DFT results

We ran r2SCAN+rVV10 on RbUI6 [C2/m, No. 12] and found that its hole effective mass along the b axis is 0.62 m0, its effective mass of holes in the [10−1] direction is 1.1 m0 and its hole mass along an axis tilted 13° from [101] is 2.5 m0.

When Cu2Ag3Au8 [P2/m, No. 10] is calculated with r2SCAN meta-GGA, the formation enthalpy is -0.03 eV/atom.